{"formula": "Si(100)-(2×1), with one H on each dimer atom", "case": "Cl atom (bonded to Si of the surface) of reacted GeCl4 (split into Cl3Ge (on Si) and Cl (on Si)), coverage 0.85 per nm²", "xc": "HSE06 ΔSCF on r2SCAN+rVV10 geometries", "remark": "its lab check passed, but had no case like this; other products may be lower", "Cl 2p3/2 core-level binding energy (CLBE, from the surface's pre-adsorption vacuum level, aligned to one measured peak) [eV]": 203.83}
{"formula": "AlN(0001), with NH2 on three in four of the top Al atoms and NH3 on the rest, carrying the product of N-H* + MoF6 → N-MoF5* + HF", "case": "reaction MoF5* + H2 → MoHF4* + HF, 1.00 nm² cell", "xc": "optB88-vdW//r2SCAN+rVV10", "remark": "not checked against measurements; the polar slab has an unscreened field; the precursor's own reaction is doubtful; the reference surface relaxed to a lower form", "reaction energy between isolated reactants and isolated products [eV]": 1.11}
{"formula": "diamond (C)", "case": "vacancy-vacancy pair (Va_C–Va_C), charge 0, spin 1, about C2 symmetry, nucleus: C with 4 C at 1.54 to 1.56 Å, 4.4 Å from the atom with the most spin, mean of 2 alike", "xc": "r2SCAN on HSE06 geometries", "remark": "the ground state is unsure; may be spin-contaminated; in a test radical the isotropic part was over 25% off the all-electron value", "¹³C Fermi contact term a [MHz]": -8.24, "b(¹³C) (where A∥ = a + 2b) [MHz]": -1.37}
{"formula": "polar orthorhombic (Pca21) HfO₂", "case": "-1% biaxially strained (101) film, homogeneous polarization reversal along the T-phase path", "xc": "r2SCAN+rVV10", "mean anion–cation relative displacement [Å]": 0.586, "average dynamical charge per anion along the switching path [e]": -1.95}
{"formula": "CCCC* → CCC* + C* on Si-terminated CoSi₂(111)", "xc": "optB88-vdW//rev-vdW-DF2", "remark": "not checked against measurements; the surface itself rearranges", "surface reaction energy ΔE, each adsorbate in its own cell [eV]": 1.35}
{"formula": "adsorbed PH₃ on clean NiAl(110)", "case": "non-dissociative adsorption, θ = 1.08 nm⁻²", "xc": "rev-vdW-DF2", "shortest interfacial P-Ni bond, adsorbate P to substrate Ni [Å]": 2.18}
{"formula": "a-Si₃N₄ with an areal density of 4.3 per nm² for NH₂ and 4.3 per nm² for NH", "case": "RuO4 adsorbed on a full inhibitor layer of CF3COOH (bound by CF3COOH + NH2* → C2O2F3* + NH3; 3.4 per nm²), less one molecule per cell,, 1.16 nm² supercell, gas pressure 10 Pa", "xc": "transition-state theory on optB88-vdW//r2SCAN+rVV10", "remark": "not checked against measurements; one patch of a glass that a learned potential made; the slab has a lower form; with estimated vibrations", "log10 of the equilibrium fractional coverage of the molecular (non-dissociated) precursor state at 250 °C, ignoring its reactions": -6.0}
{"formula": "the reaction SiN(C(CH3)(NCH3))(CH3)* → Me-amd* + Si* on Cu(111)", "case": "Me-amd: N,N'-dimethylacetamidinate", "xc": "optB88-vdW//rev-vdW-DF2", "remark": "the same calculation in rev-vdW-DF2 missed its lab check", "forward barrier Ea,fwd, referenced to the adsorbed reactant [eV]": 0.58}
{"formula": "P21/c ZrO₂", "case": "relaxed lattice, no epitaxial constraint", "xc": "DFT (LDA)", "shortest lattice parameter of the pseudocubic cell [Å]": 5.085, "intermediate pseudocubic lattice constant [Å]": 5.182, "long-axis lattice parameter of the pseudocubic cell [Å]": 5.240}
{"formula": "clean molybdenum (110) surface", "case": "reaction [C2H3O]* + Hf(NMe2)4 → NMe2* + [C2H3O]Hf(NMe2)3* (Hf(NMe2)4 = tetrakis(dimethylamido)hafnium) at a full inhibitor layer of acetic acid (bound by AcOH → C2H3O* + O* + ½ H2; 3.9 per nm²), 1.54 nm² supercell, gas pressure 10 Pa", "xc": "transition-state theory on optB88-vdW//r2SCAN+rVV10", "remark": "not checked against measurements; the product can fall back, so it assumes a further step that takes 1 s; with estimated vibrations", "log10 of the net rate per site in s⁻¹ at 150 °C, ignoring competing reactions": -9.8, "log10 of the net rate per site in s⁻¹ at 250 °C, ignoring competing reactions": -11.6, "log10 of the net rate per site in s⁻¹ at 350 °C, ignoring competing reactions": -12.8}
{"formula": "amorphous 2:1:1 indium-gallium-zinc oxide", "case": "O atom (neighbours Zn at 1.92 Å (which has 4 O), Zn at 2.08 Å (4 O), In at 2.14 Å (5 O), In at 2.15 Å (5 O); 3.33 Å from the defect) at an O vacancy (charge +2; the missing O was bonded to 3 In and 1 Zn; nearest metals Zn at 2.1 Å, In at 2.2 Å, In at 2.8 Å, In at 2.9 Å and Ga at 3.1 Å)", "xc": "DFT-r2SCAN", "remark": "such values missed their lab check; a learned potential made the glass; includes a lasting rearrangement of the glass", "¹⁷O NMR quadrupolar coupling parameter C_Q [MHz]": 2.19, "quadrupolar asymmetry": 0.64}
{"formula": "the reactant complex of the gas-phase insertion HfCl4 + SiCl2 → Hf(SiCl3)Cl3", "case": "singlet", "xc": "ωB97X-D3(BJ)", "scissile Hf–Cl bond distance [Å]": 2.66, "Mayer bond order of the reaction's scissile Hf–Cl bond": 0.41, "r(Hf–Si) for the bond made in the reaction [Å]": 3.26, "hafnium-silicon bond order from Mayer analysis for the bond that the reaction forms": 0.00, "r(Si–Cl) for the bond made in the reaction [Å]": 2.24, "silicon-chlorine bond order from Mayer analysis for the bond that the reaction forms": 0.85}
{"formula": "InGaZnO₄ in the amorphous phase", "case": "In atom (neighbours O at 2.13, 2.17, 2.20 and 2.32 Å; nearest metal Zn at 2.97 Å; 2.26 Å from the defect) with the most spin in its sphere at an O vacancy (charge +1; the missing O was bonded to 2 In, 1 Ga and 1 Zn; nearest metals Zn at 2.2 Å, In at 2.3 Å, In at 2.3 Å, Ga at 2.5 Å and Zn at 3.3 Å)", "xc": "HSE06 on r2SCAN geometries", "remark": "not checked against measurements; a learned potential made the glass; the structure isn't a minimum in HSE06; it may ionize in a larger cell; this method's Ga and In couplings were 30 to 70% too small in two measured radicals; the isotropic part lacks core polarization; this form is never the stable one in HSE06", "a_iso(¹¹⁵In) [MHz]": 5117, "smallest-magnitude principal value of the ¹¹⁵In hyperfine tensor [MHz]": 5033, "¹¹⁵In hyperfine coupling tensor principal component (intermediate in magnitude) [MHz]": 5036, "¹¹⁵In HFCC (largest-magnitude principal component) [MHz]": 5282}
{"formula": "amorphous InGaO_x (In/Ga = 1/5)", "case": "O atom (bonded to 1 In and 2 Ga; to 2 In and 2 Ga without the defect; 2.67 Å from the defect) at interstitial H (charge -1; as a hydroxyl; nearest metals Ga at 2.3 Å, Ga at 2.4 Å, In at 2.6 Å, Ga at 2.8 Å and Ga at 3.0 Å)", "xc": "LAK on r2SCAN geometries", "remark": "such values missed their lab check; a learned potential made the glass; metals trap two of the electrons, and in HSE06 such forms are almost never as stable as charge +1", "¹⁷O NMR quadrupolar coupling parameter C_Q [MHz]": 4.30}
{"formula": "polar orthorhombic (Pca21) Hf0.5Zr0.5O2 with Ba on 3.12% of the cation sites and compensating vacancies on 1.56% of the O sites", "case": "(001) film at -3% biaxial strain, one quasi-random Zr16Hf15BaO63 cell, single domain, axis 1 the long one and 3 along the polarization as counted from fluorite", "xc": "DFT-PBEsol", "remark": "not checked against measurements", "elastic constant C44 [GPa]": 88, "elastic constant C55 [GPa]": 95, "elastic constant C66 [GPa]": 136}
{"formula": "silicon nitride cluster model Si(NH₂)₃-NH₂ at the first transition state of its NH₃-facilitated Si–N hydrolysis in water", "case": "3 further explicit waters, etchant at 1 mol/L, associative path; at this point: Si-O forms and H transfer", "xc": "B3LYP-D4/C-PCM", "Si–N_LG distance (LG: leaving group) [Å]": 1.828, "imag. freq. (abs. value) [cm⁻¹]": 834, "bond-forming Si–O distance [Å]": 1.985, "attack angle relative to the bond to the leaving group [degrees]": 176}
{"formula": "wurtzite GaN", "sg": "P63mc", "case": "Ge on N's site, net spin 0 μB at charge +5 and 1 μB at charge +4, in a metastable form at charge +4", "xc": "DD-r2SCAN", "remark": "it has rearranged away from the named sites; the same atoms are lower as another defect; one charge is never the lowest (negative U); an unsure charge correction", "(5+/4+) thermodynamic transition level above the valence band edge [eV]": 1.07, "(5+/4+) thermodynamic transition level below the conduction band edge [eV]": 2.62}
{"formula": "gaseous Ge(OEt)2", "case": "name: diethoxogermanium", "xc": "binary-encounter-Bethe (BEB) theory on Hartree-Fock orbitals with an ωB97M-V threshold", "remark": "not checked against measurements", "peak electron-impact TICS [Å²]": 16.6, "electron energy E_max at peak ionization cross section [eV]": 79}
{"formula": "the reaction SiH3CH3* → SiH2CH3* + H* on Si-terminated TiSi(210) (axes b < c < a)", "xc": "optB88-vdW//rev-vdW-DF2", "remark": "the same calculation in rev-vdW-DF2 missed its lab check", "forward barrier Ea,fwd, referenced to the adsorbed reactant [eV]": 0.28, "transition-state energy referenced to the vapour-phase reactant [eV]": -0.81}
{"formula": "corundum (Al₂O₃)", "case": "N at an interstitial site, charge +1, spin 1, about C1 symmetry, nucleus: N with 1 O at 1.26 Å and 2 Al at 1.90 to 2.15 Å, part of the defect and with the most spin", "xc": "PBEsol on HSE06 geometries", "remark": "a lower, rearranged state exists; the ground state is unsure", "¹⁴N Fermi contact hyperfine constant [MHz]": 13.4, "¹⁴N anisotropic hyperfine constant b (A∥ = a + 2b) [MHz]": -15.8, "e²Qq/h (¹⁴N) [MHz]": 2.60, "Voronoi spin population of the atom [electrons]": 1.050}
{"formula": "Nb", "sg": "Im-3m, #229", "case": "substitutional Sb atom", "xc": "RPBE + defect scattering theory", "Δρ0/c in the dilute limit [μΩ cm per at.%]": 5.79}
{"formula": "reaction RuO(dmpd)* → RuO* + dmpd* on Ru(0001)", "case": "dmpd: 2,4-dimethylpentadienyl", "xc": "harmonic transition-state theory on RPBE//rev-vdW-DF2", "remark": "the barrier may be far too high, as the path may not begin at the reactant's lowest pose; an earlier saddle may be higher", "log10(kf/s⁻¹) at 200 °C": 0.7, "log10(kf/s⁻¹) at 300 °C": 2.8, "log10(kf/s⁻¹) at 400 °C": 4.3, "common logarithm of the rate constant of the back reaction in s⁻¹ per site, at 300 °C and unit coverages": -0.6}
{"formula": "interstitial oxygen in amorphous indium gallium zinc oxide (In:Ga:Zn = 1:4:1)", "case": "site hosting a peroxo group at defect charge 0, one O having Ga and Zn neighbors at 1.90 and 2.00 Å respectively, its partner two Ga at 2.00 and 2.18 Å", "xc": "DD-PBE0", "remark": "a learned potential made the glass; not checked against measurements, and a related check on crystals missed; a single hole may be bound too weakly; one site in one model", "effective correlation energy U_eff [eV]": 0.21}
{"formula": "CuAu-ordered AlGaAs₂", "sg": "P-4m2, #115", "case": "Ta atom occupying an Al lattice site, ordered phase of the alloy", "xc": "DD-RSH-CAM", "remark": "spin-orbit coupling matters here, and is left out; less sure for a partly filled d or f shell", "(2+/+) thermodynamic transition level above the valence band edge [eV]": 0.32, "(2+/+) thermodynamic transition level below the conduction band edge [eV]": 1.71, "(+/0) thermodynamic transition level above the valence band edge [eV]": 0.83, "(+/0) thermodynamic transition level below the conduction band edge [eV]": 1.20}